Calculated properties

bare Cu(111), band of the S-C stretch of CH2 bonded to C and S (mixed with the skeletal bend at CH2 bonded to C and S; one mode per cell) at the reacting site after the step EtSH → SEt* + H* (EtSH dissociates at a bond to H), 0.9 nm² cell / rev-vdW-DF2 (remark: such values missed their lab check in r2SCAN+rVV10; the product may have lower forms) / wave number (harmonic) 583 cm^-1
gas-phase oxidative addition Ru(C2H5)Cp(CO) + HI → RuH(C2H5)CpI(CO) / PBE0-D3(BJ)//ωB97X-D3(BJ) (remark: the same calculation in ωB97M-V missed its lab check on transition metals' reaction enthalpies; a species has a lower, rearranged form) / heat of reaction ΔH at 298 K -86.1 kJ/mol
gaseous trimethoxy(propyl)silane (Si(nPr)(OMe)3), Si atom (bonded to 3 O and C), single molecule in vacuum / r²SCAN ΔSCF on r²SCAN+rVV10 geometries / Si 2p3/2 binding energy (referenced to the vacuum level, calibrated to one measured line) 107.13 eV / Si 2p3/2 CLS relative to Si coordinated to 4 H in an isolated SiH4 molecule 0.03 eV / Si 2p3/2 CLS in the initial-state approximation, relative to Si bonded to 4 H in an isolated SiH4 molecule 0.33 eV / screening contribution to the Si 2p3/2 binding energy shift with respect to Si bound to 4 H atoms in gaseous SiH4 -0.30 eV
gaseous FeCpCl(CO)2, name: dicarbonylchloro(cyclopentadienyl)iron / ωB97M-V without VV10//ωB97X-D3(BJ) / net dipole moment 5.27 D
third transition state in the aqueous cleavage of the Si-O bond of Si(OH)2-O in the ring Si(OH)2O(Si(OH)2O)3 (a cluster model of SiO2) by acid hydrolysis with H3O⁺, 3 further explicit waters, etchant at 1 mol/L, associative path; at this point: Si-O breaks and H transfer / ωB97M-V/SMD//B3LYP-D4 / Si-O WBO (bond to leaving group) 0.22 / IAO charge on the central Si atom 1.93 e / IAO charge on the leaving O -0.86 e
(CH3)3CNH* on Si-terminated t-MoSi2(112) / r²SCAN+rVV10//rev-vdW-DF2 (remark: the same calculation in rev-vdW-DF2 missed its lab check) / energy of formation from CH4(g), NH3(g) and H2(g) 1.64 eV
gaseous nBuOH⁺, doublet, rearranged, cation of: 1-butanol / ωB97X-D3(BJ) / shortest carbon–hydrogen distance 1.096 Å / shortest C-C distance 1.487 Å / shortest carbon–oxygen distance 1.518 Å / shortest oxygen–hydrogen distance 0.977 Å
ligand redistribution Ga(CH3)3(g) + SiH2I2(g) → Ga(CH3)2I(g) + SiH2ICH3(g) / transition-state theory with Eckart tunneling on ωB97M-V//ωB97X-D3(BJ) (remark: not checked against measurements) / base-10 logarithm of the limiting high-pressure rate constant k∞ in cm³ molecule⁻¹ s⁻¹ at 100 °C -28.1 / base-10 logarithm of the limiting high-pressure rate constant k∞ in cm³ molecule⁻¹ s⁻¹ at 200 °C -25.3 / base-10 logarithm of the limiting high-pressure rate constant k∞ in cm³ molecule⁻¹ s⁻¹ at 300 °C -23.5 / base-10 logarithm of the limiting high-pressure rate constant k∞ in cm³ molecule⁻¹ s⁻¹ at 400 °C -22.1
H-terminated 4H-SiC(0001) (one H per surface Si atom), reaction Si-H* + Hf(NMe2)4 → Si-Hf(NMe2)3* + HNMe2 (Hf(NMe2)4 = tetrakis(dimethylamido)hafnium), 0.98 nm² surface unit cell / optB88-vdW//r²SCAN+rVV10 (remark: r2SCAN+rVV10 missed its lab check on barriers; from a constrained structure, not a true saddle; on the hexagonally stacked one of this polytype's two terraces) / activation barrier from the adsorbed state 0.95 eV / apparent activation energy relative to the separated reactants 0.12 eV
α-cristobalite SiO2(101) surface with 4.9 single silanol groups per nm², Hf atom (in Cl3HHfLaO2; bonded to O and 3 Cl, and to O of the surface) of the adsorbed product of the step La-O-H* + HfCl4 → La-O-HfCl3* + HCl (earlier: LaCp3 binds at O-H and loses Cp as CpH, then H2O replaces the grafted group's Cp with OH, releasing CpH (twice)), at a coverage of 0.61/nm² / HSE06 ΔSCF on r²SCAN+rVV10 geometries (remark: its lab check passed, but had no case like this; its calibration, in a metal, may not carry over; the product may have lower forms; less sure, as electrons probably drifted into a level that the hole pulls down; less sure for a transition metal in a compound) / Hf 4f7/2 binding energy (referenced to the vacuum level of the adsorbate-free surface, calibrated to one measured line) 22.44 eV
brookite TiO2 with 2 Ca for Ti and 2 O vacancies in 8 formula units, most favorable arrangement found, P21 symmetry, no external stress / r²SCAN+rVV10 (remark: not checked against measurements; the brookite cell is probably only metastable; the brookite cell is partly reconstructed; the brookite cell's phonons weren't tested) / smallest unit-cell parameter 5.231 Å / length of the intermediate cell axis 5.390 Å / length of the longest cell axis 10.644 Å / Vf.u. 36.70 Å^3 / max. displacement from ideal site 1.39 Å
CsCl-type LaMg / RPBE / cell length a 4.017 Å; vs observed: a = 3.98 Å (B2)
TiBr4 on unpassivated, bare Ir(111), adsorbed as the whole molecule, 0.98 per square nanometre / r²SCAN+rVV10 / E_def(surface) 0.27 eV / E_def(adsorbate) 2.98 eV / interaction energy between the distorted adsorbate and distorted surface -6.11 eV / nonlocal vdW term of the adsorption energy -0.94 eV / change in zero-point energy upon adsorption 0.01 eV / highest adsorbate harmonic frequency 330 cm^-1
initially bare amorphous InGaZnO4, after adsorbing 12.0 HBr per nm², 1.16 nm² cell / r²SCAN+rVV10 (remark: a rebuilt layer, which a real surface needn't reach; from a provisional projection; one patch of a glass that a learned potential made) / initial mean ICOHP of intact Ga–O backbonds, surface Ga later bonded to 1 added Br -5.67 eV / post-modification mean ICOHP of surviving back bonds to O at surface Ga bonded to 1 added Br -5.54 eV
decomposition of adsorbed Co(PF2)(PF3) to adsorbed Co(PF2) and adsorbed PF3 on Al/Co-terminated CoAl(110) / RPBE//rev-vdW-DF2 (remark: this method puts whole depositions too far uphill) / reaction energy E_rxn, non-interacting separate adsorbates -0.11 eV
Pt_5 on single-layer WSe2, no chemical reaction with the support / r²SCAN+rVV10 (remark: this method missed its lab check; the flat form may be barely stable, or a saddle) / energy of the heaped or upright form less the flat-lying form -1.40 eV
InAs (space group F-43m) doped with 6.6×10²⁰ cm⁻³ O occupying 3.7% of the As sublattice, neutral dopants in a periodic supercell, lattice constants fixed at the undoped r2SCAN+rVV10 values, without SOC / TASK on r²SCAN geometries (remark: not checked against measurements; its carriers are neither clearly free nor bound; the conduction band edge is ill-defined) / change in energy on doping of the lowest level arising from the conduction band edge splitting -0.882 eV / CB-edge spectral weight in the lowest split level 51 % / dopant-induced shift of the second-lowest CBM sublevel 0.558 eV / spectral weight of the second-lowest CBM-derived level 45 %
amorphous In-Zn oxide (In:Zn = 1:3), O atom (bonded to 4 Zn; 3.75 Å from the defect) at an O vacancy holding two H (charge +2; as one H on metal and a hydroxyl; the missing O was bonded to 1 In and 3 Zn; nearest metals Zn at 1.9 Å, Zn at 1.9 Å, In at 2.4 Å, Zn at 2.5 Å and Zn at 3.0 Å) / HSE06 on r²SCAN geometries (remark: such values missed their lab check; a learned potential made the glass) / ¹⁷O quadrupolar coupling constant C_Q 0.94 MHz
gas-phase dissociation Sn(OH)(OiPr)⁺ → Sn(OiPr)⁺ + OH / ωB97M-V//ωB97X-D3(BJ) (remark: not checked against measurements) / dissociation energy (T = 0 K) 1.60 eV
Rh (Fm-3m, no. 225), vacancy-trapped iodine, vacancies in thermal equilibrium, I2 partial pressure of 1 bar, neglecting compound formation / RPBE on rescaled r²SCAN geometries (remark: not checked against measurements) / common logarithm of the equilibrium I-to-host atom ratio in solid solution at 100 °C -40.5 / common logarithm of the equilibrium I-to-host atom ratio in solid solution at 400 °C -24.5 / common logarithm of the equilibrium I-to-host atom ratio in solid solution at 800 °C -17.0
the aqueous cleavage of the Si-O bond of Si(C2H5)(OH)2-OSiH3 (a cluster model of a low-k film or a silane's monolayer) by OH⁻, 3 further explicit waters, etchant at 1 mol/L, associative path / ωB97M-V/C-PCM//B3LYP-D4 (remark: this method missed its lab check) / ΔGRC relative to isolated reactants (T = 25 °C) -14.6 kJ/mol / Gibbs free energy of the first transition state (Si-O bond formation) relative to the separated reactants at 25 °C 45.7 kJ/mol / ΔG(INT) vs. separated reactants (adduct, 25 °C) 30.9 kJ/mol / ΔG(isolated reactants → transition state 2) for cleavage of the Si–O bond at 25 °C 37.6 kJ/mol / ΔG(separated reactants → product complex) at 25 °C -15.2 kJ/mol
amorphous InGaZnO_x (In/Ga/Zn molar ratio 1/1/4), O atom (bonded to 1 Ga and 3 Zn; 3.17 Å from the defect) at an O vacancy (charge 0; the missing O was bonded to 1 Ga and 2 Zn; nearest metals Ga at 1.5 Å, Zn at 1.7 Å, Zn at 1.7 Å, Zn at 3.4 Å and Zn at 3.4 Å) / HSE06 on r²SCAN geometries (remark: such values missed their lab check; a learned potential made the glass) / ¹⁷O quadrupolar coupling constant C_Q 2.27 MHz
(001) slab of HfO2 in the polar orthorhombic Pca2_1 phase between the NiO2 faces of shorted LaNiO3(001) electrodes, 8 cation planes thick, cubic perovskite LaNiO3 strained to fit the film, abrupt single-domain model, polarization counted from cubic fluorite / PBEsol with a finer k-mesh on r²SCAN+rVV10 geometries (remark: the same calculation in r2SCAN+rVV10 missed its lab check; the electrode is strained by up to 6.6%; an electrode reconstructed; a band edge is near the Fermi level in r2SCAN+rVV10, so carriers may spill into the film; includes any change in the interface's bonding) / electron barrier change ΔΦn upon polarization switching (away from the electrode minus toward it) 0.18 eV
a-HfO2 (6.7 OH/nm²), S atom (bonded to H and C, and to Hf of the surface) of intact adsorbed BuSH, at a coverage of 0.84/nm² / r²SCAN+rVV10 (remark: one small patch, and a learned potential made the glass) / bond distance R(S–H) 1.35 Å / bond distance R(S–C) 1.83 Å / S(adsorbate)-Hf(surface) bond distance 2.99 Å / height along the surface normal, measured from the adsorbate-free slab's topmost heavy atom -1.0 Å
MgNiGe (Pnma, no. 62), r2SCAN cell and atomic positions, with c > a > b / r²SCAN + spin-orbit coupling + Boltzmann transport with a constant mean free path (remark: the same calculation in r2SCAN missed its lab check; the mean Hall coefficient's sign depends on the scattering that is assumed; so anisotropic that a polycrystal's value can lie far from the mean) / ordinary RH at 295 K (H ∥ a, low-field limit, negative if electron-like) -1.05 ×10⁻¹⁰ m³/C / ordinary Hall coefficient R0 at 295 K in a weak field parallel to b (negative for electron-like carriers) -0.114 ×10⁻¹⁰ m³/C / ordinary weak-field Hall coefficient at 295 K with the field along the c axis (negative for electron-like carriers) -0.342 ×10⁻¹⁰ m³/C / direction-averaged ordinary low-field Hall coefficient RH at 295 K (negative for electrons) -0.502 ×10⁻¹⁰ m³/C
HCOOH precursor or reactant on an unpassivated β-Mo2N(001) surface, adsorbed as the whole molecule, 0.69 per square nanometre / rev-vdW-DF2 (remark: the same calculation in r2SCAN+rVV10 missed its lab check; the surface is metastable, as it has a lower form) / adsorbate binding energy Eb (more negative = stronger binding) -1.72 eV
heavily doped Ge (Fd-3m) with Al substituting for 1.85% of the host atoms (8.1×10²⁰ cm⁻³), periodically doped with neutral impurities, r2SCAN cell parameters from before doping, excluding SOC, CB edge read at the L point / HSE06 on r²SCAN geometries (remark: not checked against measurements) / energy separation of the Γ valley from the lowest conduction band minimum in the undoped crystal -0.035 eV / conduction valley shift (EΓ − Ec)_doped − (EΓ − Ec)_undoped 0.022 eV / Δ-valley energy at 0.81 Γ–X relative to the CBM (undoped) 0.318 eV / Δ(E_valley − Ec), doped minus undoped, for the CB valley at 0.81 of Γ→X -0.023 eV
gas-phase reaction e + ReOF5 → ReOF4 + F⁺ + 2e / PBE0-D3(BJ)//ωB97X-D3(BJ) (remark: not checked against measurements) / 0 K thermochemical threshold energy 20.11 eV
clean (111) surface of platinum, one impact of a neutral 4 eV Xe atom, 45° off-normal incidence, aimed along a line 1.53 Å from one top-layer Pt atom and 1.54 Å from another, substrate temperature 0 K, at the instant of maximum force on the projectile / PBEsol on r²SCAN geometries (remark: not checked against measurements; one trajectory, not a mean) / potential energy relative to the slab at rest and the projectile at infinity 1.12 eV
clean Si(001)-2×1, reaction SiHCl(g) → SiHCl* (addition to dangling bonds; the Si atom bridges the two sites) at the two atoms of one dimer (bare Ge and bare Ge), 2.36 nm² cell / HSE06-D3(BJ)//r²SCAN+rVV10 (remark: not checked against measurements) / reaction energy ΔE, separated reactants → product -2.76 eV
a free-standing (101) film of 8 cation layers cut from polar orthorhombic (Pca21) Hf0.5Zr0.5O2, polar axis c, Hf and Zr in alternate planes, in-plane lattice relaxed, with areas as cut, with 1 × (OH⁻ added on the positive face and H⁺ added on the negative face) per 37 Å² cell / r²SCAN+rVV10 (remark: not checked against measurements; sensitive to the arrangement of H; the k-mesh can miss a band edge) / electron affinity E_vac − EC (bulk EC, surface with positive bound polarization charge) 1.71 eV / depth of the bulk conduction band minimum below the vacuum level of the negative polar face 1.76 eV
heavily doped Ge (Fd-3m) with As substituting for 0.781% of the host atoms (3.4×10²⁰ cm⁻³), periodically repeated neutral dopants, lattice constants fixed at the undoped r2SCAN values / r²SCAN (remark: rough, as the carriers share unlike valleys) / direction-averaged linear strain of the lattice at zero stress 0.099 % / linear lattice dilation per unit dopant density 2.89 Å^3